Computed values

| Formula | Symmetry | System | Method | Remark | Result |
|---|---|---|---|---|---|
| In2AuNi2Sn | Cmmm | - | r2SCAN | - | reflectance at 589 nm 50.56 %; refractive index at 589 nm 2.703; extinction coefficient at 589 nm 2.856; refractive index at 193 nm 1.084; extinction coefficient at 193 nm 1.981 |
| BiAsS4 | I-4 | - | RPA@r2SCAN | doubtful: it includes the strain energy of another functional's geometry | energy of formation -0.2 eV per atom |
| CuSrSeF | P4/nmm | +0.75% biaxial strain in the (001) plane | r2SCAN | - | strain normal to the (001) plane -0.850 % |
| lanthanum chromate(V) (LaCrO4) | C2/c | - | r2SCAN | - | volume 13 Å³ per atom |